WMoSe2Te2 in P-6m2 by DFT-HSE06 → computed min. direct gap 0.716 eV
Ni₂GeSi in P2₁/m, monoclinic, biaxially strained by -1.2% in the (001) plane by MACE-MPA-0 (machine-learned potential) → strain energy E_s 2.527 meV/atom, average of the two in-plane principal stresses (tension taken as positive) -2.647 GPa
ZrGeSi4N8 in F-43m by PET-MAD-S 1.6+D3(BJ) (machine-learned potential) → V/N 9.3 Å^3/atom
HfZr3O8 in P-4m2, +0.8% uniaxial strain along [110] by PET-OMat-S (machine-learned potential) → strain energy E_s 0.888 meV/atom, σ_uniaxial (tensile > 0) 3.124 GPa
magnesium zinc tin oxide MgZnSn₂O₆ in R3, rhombohedral by DFT-PBEsol → compression modulus 156 GPa
Sr₄Bi₂PN in Amm2, orthorhombic by DFT-PBEsol (remark: doubtful) → average DOS within approximately ±0.2 eV of the Fermi level 0.292 states/eV per atom
Sb2OSe2 in P4/nmm, -3% uniaxial strain along [100] by PBE+D3(BJ) → strain energy E_s 4.627 meV/atom, σ_uniaxial (tensile > 0) -1.499 GPa
Cu4BiAs3S4 in Pm by PW91 (remark: doubtful: it includes the strain energy of another functional's geometry) → ΔH_f -0.16 eV atom⁻¹